Simulation summary

LAK on r2SCAN geometries predicts that an In atom (bonded to 5 O; 3.40 Å from the defect) at interstitial H (charge -1; as a hydroxyl; nearest metals Zn at 2.6 Å, In at 2.6 Å, In at 2.7 Å, Ga at 3.0 Å and In at 3.4 Å) in a-InGaZnO₄ model prepared by cooling at 270 K/ps (remark: such values missed their lab check, which had only other elements; a learned potential made the glass; metals trap two of the electrons, and in HSE06 such forms are almost never as stable as charge +1) has a C_Q(¹¹⁵In) of -271 MHz.